Calculated properties

formula & method & remark & reaction energy with each species adsorbed separately [eV] \\
\hline
reaction Zr(CH3)2(Cp)* → Zr(CH3)(Cp)* + CH3* on Al-terminated D023-ZrAl3(110) & RPBE//rev-vdW-DF2 & this method puts whole depositions too far uphill & -0.57 \\
the reaction cyclo[C(CH2CH3)(SiCl2)CHCHCHCH]* → (EtCp)* + SiCl2* on Ni/Si-terminated NiSi(010) (axes b < a < c) & rev-vdW-DF2 & not checked against measurements & -0.28 \\